First-principles data

r2SCAN meta-GGA gives Cu1 Hf2 Pt9 in P4/mmm a quadrupole coupling size (Cu) of 4.83 MHz and a highest NQR line (Cu) of 2.41 MHz.

r2SCAN+rVV10 gives Ca1 Sb2 Zr1 in R3m a quadrupole coupling size (Zr) of 14.0 MHz and a highest NQR line (Zr) of 4.20 MHz.

r2SCAN meta-GGA gives B2 Co5 Ga1 Nb2 in P4/mbm a quadrupole coupling size (Ga) of 13.3 MHz, a highest NQR line (Ga) of 6.63 MHz, a field gradient Vzz (B) of 0.04 ×10²¹ V/m², a field gradient's asymmetry (B) of 0.77, a quadrupole coupling size (B) of 0.040 MHz and a highest NQR line (B) of 0.022 MHz.

r2SCAN+U gives Mg2 Mn1 O6 Sb1 in P1 a quadrupole coupling size (Sb) of 138 MHz and a highest NQR line (Sb) of 41.3 MHz.